Calculated properties

rutile SnO2(110) terminated by 4.7 terminal and 4.7 bridging OH groups per nm², reaction O-H* + HfCp(NMe2)3 → O-Hf(C5H5)(NMe2)2* + HNMe2 (HfCp(NMe2)3 = (cyclopentadienyl)tris(dimethylamido)hafnium), supercell area of 1.29 nm² / r2SCAN+rVV10 (remark: not checked against measurements; sensitive to the slab's thickness) / ΔE_rxn (separated reactants → adsorbed products) -1.49 eV / ΔE_r for non-interacting reactants going to non-interacting products -1.07 eV / ΔE_r for non-interacting reactants going to non-interacting products, with the surface annealed -1.19 eV / energy of desorption of the volatile product 0.42 eV
Ru(0001) surface covered by a quarter monolayer of oxygen on hcp sites in a (2×2) pattern, tricarbonyl(trimethylenemethane)ruthenium adsorbed on a full inhibitor layer of aniline (bound by aniline → C6H6N* + ½ H2; 4.0 per nm²), supercell area of 1.76 nm² / rev-vdW-DF2//r2SCAN+rVV10 (remark: not checked against measurements) / molecular adsorption energy (negative if bound) -0.37 eV
(0001) surface of β-Si3N4 bearing 6.0 Si-H bonds and 6.0 NH groups per square nanometer, reaction N-H* + Ru(tmm)(CO)3 → N-Ru(CO)3(tmm·H)* (Ru(tmm)(CO)3 = tricarbonyl(trimethylenemethane)ruthenium), supercell area of 1.50 nm² / HSE06-D3(BJ)//r2SCAN+rVV10 (remark: r2SCAN+rVV10 missed its lab check on barriers) / E_TS − E_IS, with the adsorbed state as initial state (IS) 2.83 eV / transition-state energy referenced to the reactants at infinite separation 2.20 eV
Cl-capped silicon (100)-(2×1) surface, one Cl on each atom of the dimers, reaction Mo(PhEt)2 → Mo(PhEt)* + PhEt (Mo(PhEt)2 = bis(ethylbenzene)molybdenum), supercell area 1.18 nm², p_gas = 10 Pa / transition-state theory on rev-vdW-DF2//r2SCAN+rVV10 (remark: this method missed its lab check on sticking probabilities; a lower path may exist; a structure isn't fully relaxed; from a constrained structure, not a true saddle; its electronic state is in doubt; with estimated vibrations) / log10 of the reaction probability per impingement at T = 250 °C -19.8
clean copper (111) surface, reaction Ru(EtCp)2 → C14H17Ru* + H* (by C-H scission; Ru(EtCp)2 = bis(ethylcyclopentadienyl)ruthenium) at a full inhibitor layer of butylsilane (bound by SiH3(nBu) → SiC4H11* + ½ H2; 6.1 per nm²), less one molecule per cell,, supercell area of 1.48 nm² / r2SCAN+rVV10 (remark: not checked against measurements; an unconfirmed saddle) / transition-state energy referenced to the reactants at infinite separation 1.96 eV / E_TS − E_IS, with the adsorbed state as initial state (IS) 2.81 eV / ΔE_TS, inhibited minus uninhibited surface, each at its best site 2.01 eV
native oxide of tungsten, modeled as amorphous WO3 with 4.1 OH per nm², reaction O-[C6H11]* + HfCl4 → O-HfCl3* + [C6H11]Cl at a full inhibitor layer of 3-hexyne (bound by hexyne + H* → C6H11*; 2.7 per nm²), less one molecule per cell,, supercell area of 1.46 nm² / r2SCAN+rVV10 (remark: not checked against measurements; one patch of a glass that a learned potential made; other bonds change too) / ΔE_rxn (separated reactants → adsorbed products) -0.92 eV / ΔE_r for non-interacting reactants going to non-interacting products -0.33 eV
amorphous SiO2 with 4.1 OH per nm², reaction [C6H5O3P]H* + Ru(EtCp)2 → [C6H5O3P]Ru(EtCp)* + EtCpH (Ru(EtCp)2 = bis(ethylcyclopentadienyl)ruthenium) at a full inhibitor layer of phenylphosphonic acid (bound by PhPO3H2 + OH* → PC6H6O3* + H2O; 3.4 per nm²), less one molecule per cell,, 1.45 nm² cell, gas at 10 Pa / transition-state theory on rev-vdW-DF2//r2SCAN+rVV10 (remark: not checked against measurements; an unconfirmed saddle; one patch of a glass that a learned potential made; the slab has a lower form; with estimated vibrations) / log10 of the first-order rate constant for reaction of the adsorbed species, in s⁻¹, at 250 °C -12.5
amorphous Ta2O5 with 4.7 OH per square nanometre, following O-H* + MoO2Br2 → O-MoO2Br* + HBr, reaction MoO2Br* + H2 → MoHO2* + HBr, supercell area 1.27 nm², p_gas = 10 Pa / transition-state theory on r2SCAN+rVV10 (remark: not checked against measurements; one patch of a glass that a learned potential made; the precursor's own reaction is doubtful; the slab has a lower form) / log10 of the rate constant of the reverse reaction in s⁻¹ at 250 °C 10.0 / Arrhenius activation energy for product desorption into the gas phase at 250 °C 0.29 eV / log10 of the prefactor of desorption of the gaseous product in s⁻¹ at 250 °C 14.8 / base-10 logarithm of the product desorption rate constant in s⁻¹ at 250 °C 12.0 / log10 of the reaction probability per impingement at T = 250 °C -16.6
TiN(100) (clean surface), reaction [C5H7O2]* + Mo(CO)6 → [C5H7O2]Mo(CO)5* + CO at a full inhibitor layer of acetylacetone (enol) (bound by Hacac → C5H7O2* + ½ H2; 3.4 per nm²), supercell area 1.78 nm², p_gas = 10 Pa / transition-state theory on rev-vdW-DF2//r2SCAN+rVV10 (remark: not checked against measurements; from a constrained structure, not a true saddle; its electronic state is in doubt; the final products' energy is unknown; with estimated vibrations) / log10(net TOF / s⁻¹) at 150 °C, without competing reactions -49.8 / log10(net TOF / s⁻¹) at 250 °C, without competing reactions -40.7 / log10(net TOF / s⁻¹) at 350 °C, without competing reactions -34.4
amorphous Al2O3 with 7.2 OH/nm², reaction O-H* + MoCl5 → O-MoCl4* + HCl at a full inhibitor layer of phenylphosphonic acid (bound by PhPO3H2 + OH* → PC6H6O3* + H2O; 3.6 per nm²), supercell area of 1.11 nm² / HSE06-D3(BJ)//r2SCAN+rVV10 (remark: not checked against measurements; a higher saddle may lie on the way; one patch of a glass that a learned potential made; the slab has a lower form) / transition-state energy referenced to the reactants at infinite separation 2.74 eV / E_TS − E_IS, with the adsorbed state as initial state (IS) 3.85 eV / ΔE_TS, inhibited minus uninhibited surface, each at its best site 4.19 eV
clean cobalt (0001) surface, reaction C2H5O* + H2 → EtOH + H* at a full inhibitor layer of ethanol (bound by EtOH → C2H5O* + ½ H2; 5.4 per nm²), supercell area of 1.47 nm² / r2SCAN+rVV10 / d_TS(H–O) of the bond formed in the reaction 1.29 Å / H-H separation in the transition state, bond broken in the reaction 1.00 Å / smallest of the 3 scissile oxygen–cobalt bond distances at the transition state 2.08 Å / longest oxygen–cobalt distance in the transition state among the 3 such bonds broken in the reaction 2.96 Å / lower bound on the saddle-point imaginary frequency 976 1/cm / zero-point energy correction to the transition-state energy relative to the separated reactants 0.05 eV
bare W(110), reaction MoCl5 → MoCl4* + Cl* at a full inhibitor layer of 1,2-ethanedithiol (bound by ethanedithiol → C2H5S2* + ½ H2; 3.4 per nm²), less one molecule per cell,, 1.48 nm² cell / optB88-vdW//r2SCAN+rVV10 (remark: not checked against measurements; an unconfirmed saddle; other bonds change too; the inhibitors move aside, over an unknown barrier) / transition-state energy referenced to the reactants at infinite separation -5.11 eV / E_TS − E_IS, with the adsorbed state as initial state (IS) 0.07 eV / ΔE_TS, inhibited minus uninhibited surface, each at its best site 0.88 eV
hydroxylated monoclinic HfO2(-111), with 2.3 terminal OH and 2.3 bridging OH per nm², reaction Ru(tmm)(CO)3 → Ru(tmm)(CO)2* + CO (Ru(tmm)(CO)3 = tricarbonyl(trimethylenemethane)ruthenium) at a full inhibitor layer of (dimethylamino)trimethylsilane (bound by SiMe3(NMe2) + H* → SiC3H9* + C2H7N; 3.1 per nm²), 1.31 nm² cell, gas at 10 Pa / transition-state theory on optB88-vdW//r2SCAN+rVV10 (remark: not checked against measurements; from a constrained structure, not a true saddle; the final products' energy is unknown; with estimated vibrations) / log10(net TOF / s⁻¹) at 150 °C, without competing reactions -53.1 / log10(net TOF / s⁻¹) at 250 °C, without competing reactions -43.1 / log10(net TOF / s⁻¹) at 350 °C, without competing reactions -36.3
Si(100) (bare, buckled dimers, p(2×2)) vs. HfO2 (amorphous, 6.7 OH nm⁻²), initial uptake of Ge2H6 with no inhibitor, precursor pressure at the surface 10 Pa / transition-state theory on optB88-vdW//r2SCAN+rVV10 (no better than guessing on published processes) (remark: r2SCAN+rVV10 missed its lab check on sticking probabilities; first steps on ideal surfaces, not a film's selectivity; one patch of a glass that a learned potential made; the limits are for a further step that takes 1 s or no time; this approach missed its lab check on selectivity; uptake on HfO2 is rough) / lower-bound log10 uptake selectivity (rate on bare Si over rate on HfO2) at 400 °C 4.9 / lower-bound log10 uptake selectivity (rate on bare Si over rate on HfO2) at 500 °C 4.2 / lower-bound log10 uptake selectivity (rate on bare Si over rate on HfO2) at 600 °C 2.6 / upper limit of log10 selectivity (ratio of uptake rates) for bare Si over HfO2 at 400 °C 7.4 / upper limit of log10 selectivity (ratio of uptake rates) for bare Si over HfO2 at 500 °C 6.5 / upper limit of log10 selectivity (ratio of uptake rates) for bare Si over HfO2 at 600 °C 6.5
clean platinum (111) surface, reaction MoCl5 → MoCl4* + Cl* at a full inhibitor layer of butylphosphonic acid (bound by BuPO3H2 → PC4H10O3* + ½ H2; 4.8 per nm²), supercell area 1.67 nm², p_gas = 10 Pa / transition-state theory on rev-vdW-DF2//r2SCAN+rVV10 (remark: not checked against measurements; from a constrained structure, not a true saddle; the inhibitors move aside, over an unknown barrier; the top may be a constrained point on the way into the layer; with estimated vibrations) / log10 of the first-order rate constant for reaction of the adsorbed species, in s⁻¹, at 400 °C -7.8
bare Mo(110), reaction MoO2Cl2 → MoO2Cl* + Cl* at a full inhibitor layer of (dimethylamino)dimethyl(octyl)silane (bound by SiMe2(nOct)(NMe2) → SiC12H28N* + ½ H2; 2.6 per nm²), 1.54 nm² cell / rev-vdW-DF2//r2SCAN+rVV10 (remark: not checked against measurements; the inhibitors move aside, over an unknown barrier; the top may be a constrained point on the way into the layer) / transition-state energy referenced to the reactants at infinite separation 0.67 eV
amorphous InGaZnO4 with 6.9 OH/nm², reaction O-H* + Hf(MeCp)2Me(OMe) → O-Hf(MeCp)2(OMe)* + CH4 (Hf(MeCp)2Me(OMe) = methoxo(methyl)bis(methylcyclopentadienyl)hafnium), supercell area 1.16 nm², p_gas = 10 Pa / transition-state theory on r2SCAN+rVV10 (remark: this method missed its lab check on sticking probabilities; one patch of a glass that a learned potential made; the slab has a lower form) / log10(net TOF / s⁻¹) at 150 °C, without competing reactions 4.1 / log10(net TOF / s⁻¹) at 250 °C, without competing reactions 3.9 / log10(net TOF / s⁻¹) at 350 °C, without competing reactions 2.7 / log10(net TOF / s⁻¹) at 450 °C, without competing reactions 1.6
θ-TaN(0001), with a full layer of NH in the places of the next N, reaction N-H* + MoO2Cl2 → N-MoOCl2(OH)*, 0.89 nm² cell, gas at 10 Pa / transition-state theory on r2SCAN+rVV10 (remark: this method missed its lab check on sticking probabilities; a structure isn't fully relaxed; crowded by its periodic images; its electronic state is in doubt; the adsorbed molecule is an ion; the product can fall back, so it assumes a further step that takes 1 s) / log10(net TOF / s⁻¹) at 150 °C, without competing reactions -0.1 / log10(net TOF / s⁻¹) at 250 °C, without competing reactions -0.1 / log10(net TOF / s⁻¹) at 350 °C, without competing reactions -1.4 / log10(net TOF / s⁻¹) at 450 °C, without competing reactions -3.0
amorphous Si2N2O with 1.7 NH2, 3.4 OH and 3.4 NH per nm², tetrakis(dimethylamido)hafnium adsorbed on a full inhibitor layer of (dimethylamino)trimethylsilane (bound by SiMe3(NMe2) + H* → SiC3H9* + C2H7N; 2.5 per nm²), less one molecule per cell,, 1.18 nm² cell, gas at 10 Pa / transition-state theory on ωB97M-V//r2SCAN+rVV10 (remark: not checked against measurements; one patch of a glass that a learned potential made; the slab has a lower form; with estimated vibrations) / log10 of the equilibrium fractional coverage by the intact molecule at 250 °C, ignoring reactions -7.1
Cu2O(100) with 5.6 μ-OH/nm² (a copper native-oxide model) bearing the O-WCl4* product of O-H* + WCl5 → O-WCl4* + HCl, reaction WCl4* + H2 → WHCl3* + HCl, supercell area 1.43 nm², p_gas = 10 Pa / transition-state theory on rev-vdW-DF2//r2SCAN+rVV10 (remark: not checked against measurements) / Arrhenius E_a of the reaction from the adsorbed state at 250 °C 1.15 eV / log10 of the first-order rate constant for reaction of the adsorbed species, in s⁻¹, at 250 °C 2.1 / log10 of the rate constant of the reverse reaction in s⁻¹ at 250 °C 9.5 / Arrhenius activation energy for product desorption into the gas phase at 250 °C 0.32 eV / base-10 logarithm of the product desorption rate constant in s⁻¹ at 250 °C 11.7 / log10 of the reaction probability per impingement at T = 250 °C -14.1
clean rhodium (111) surface, reaction Ru(EtCp)2 → Ru(EtCp)* + EtCp* (Ru(EtCp)2 = bis(ethylcyclopentadienyl)ruthenium), supercell area of 0.99 nm² / rev-vdW-DF2//r2SCAN+rVV10 (remark: r2SCAN+rVV10 missed its lab check on barriers; a higher saddle may lie on the way; crowded by its periodic images; its electronic state is in doubt; r2SCAN+rVV10's magnetism here may be an artefact) / transition-state energy referenced to the reactants at infinite separation -2.09 eV
amorphous MoO3 with 4.1 OH per nm² (a model of molybdenum's native oxide), reaction O-H* + HfCl4 → O-HfCl3* + HCl at a full inhibitor layer of ethanol (bound by EtOH + OH* → C2H5O* + H2O; 3.4 per nm²), less one molecule per cell,, 1.46 nm² cell / optB88-vdW//r2SCAN+rVV10 (remark: not checked against measurements; from a constrained structure, not a true saddle; one patch of a glass that a learned potential made; the products lie above the transition state) / transition-state energy referenced to the reactants at infinite separation -0.75 eV / ΔE_TS, inhibited minus uninhibited surface, each at its best site -0.09 eV